DFT results

Fe$_2$Pd$_8$Au, (001)-oriented film, slab thickness of about 12 Å, indexed in the ordered cell, Pd atoms nearest the surface replaced with Ni
functional: PBEsol
average nearest-neighbour interatomic distance: 2.561 Å
thickness excluding van der Waals radii: 10.70 Å
distance from a substituted site to the nearest host atom in the film: 2.494 Å

orthorhombic MgZn$_6$Ga$_2$ (010) (Immm, No. 71), film thickness 14.9 Å
functional: r2SCAN
average nearest-neighbour interatomic distance: 2.582 Å
distance between the top and bottom atomic planes of the slab: 14.01 Å
shortest interatomic contact: 2.499 Å

orthorhombic MgCd$_2$S$_3$ (100) (Cmc2$_1$, No. 36), film thickness 12.2 Å
functional: HSE06
average nearest-neighbour interatomic distance: 2.459 Å
distance between the top and bottom atomic planes of the slab: 10.41 Å
shortest interatomic contact: 2.420 Å

orthorhombic BaNiGe (100) (Pnma, No. 62), film thickness 8.8 Å
functional: r2SCAN
average nearest-neighbour interatomic distance: 2.574 Å
distance between the top and bottom atomic planes of the slab: 7.338 Å
shortest interatomic contact: 2.276 Å

Ga2S3 (Cmc21), sheet, 2 layers
functional: HSE06+D3
average nearest-neighbour interatomic distance: 2.284 Å
thickness excluding van der Waals radii: 16.25 Å
mean interlayer distance: 9.445 Å

orthorhombic Yb$_3$Co (100) (Pnma, No. 62), film thickness 3.6 Å
functional: r2SCAN
average nearest-neighbour interatomic distance: 2.863 Å
distance between the top and bottom atomic planes of the slab: 3.297 Å
shortest interatomic contact: 2.797 Å

tetragonal NpPd$_2$Si$_2$ (100) (I4/mmm, No. 139), film thickness 4.0 Å
functional: PBEsol
remark: not the ground state
average nearest-neighbour interatomic distance: 2.486 Å
distance between the top and bottom atomic planes of the slab: 2.246 Å
shortest interatomic contact: 2.377 Å

orthorhombic La$_2$PtPd$_2$ (001) (Immm, No. 71), film thickness 12.1 Å
functional: r2SCAN
average nearest-neighbour interatomic distance: 2.870 Å
distance between the top and bottom atomic planes of the slab: 11.19 Å
shortest interatomic contact: 2.744 Å

Sc6Ir5Pt (Cmmm), (010) surface, 6.6 Å film
functional: r2SCAN
average nearest-neighbour interatomic distance: 2.747 Å
distance between the top and bottom atomic planes of the slab: 4.689 Å
shortest interatomic contact: 2.692 Å

monoclinic La$_2$PtGa (100) (P2$_1$/m, No. 11), film thickness 17.1 Å
functional: r2SCAN
average nearest-neighbour interatomic distance: 2.924 Å
distance between the top and bottom atomic planes of the slab: 15.24 Å
shortest interatomic contact: 2.749 Å

Mg$_2$LaAs$_2$, (10$\bar{1}$1)-oriented film, slab thickness of about 10 Å, indexed in the ordered cell, As atoms nearest the surface replaced with P
functional: PBEsol
average nearest-neighbour interatomic distance: 2.640 Å
thickness excluding van der Waals radii: 8.885 Å
distance from a substituted site to the nearest host atom in the film: 2.468 Å

monoclinic MgAg$_2$SiSSe$_3$ (010) (Cm, No. 8), film thickness 4.1 Å
functional: HSE06
average nearest-neighbour interatomic distance: 2.345 Å
distance between the top and bottom atomic planes of the slab: 3.706 Å
shortest interatomic contact: 2.159 Å